First-principles data

Formula	System	Method	Remark	Molecular ΔE_ads (negative for binding) [eV]
Si(100) (2×1) reconstructed surface with every dimer atom capped by one Cl	methoxo(methyl)bis(methylcyclopentadienyl)hafnium adsorbed, 1.18 nm² cell	optB88-vdW//r2SCAN+rVV10	not checked against measurements	-0.84
Ru(EtCp)(NC4H4)-exposed amorphous TiO2 (4.1 OH·nm⁻²) carrying O-Ru(EtCp)* from reaction with O-H*, with pyrrole released	H2 adsorbed, 1.46 nm² cell	optB88-vdW//r2SCAN+rVV10	not checked against measurements; one patch of a glass that a learned potential made	-0.19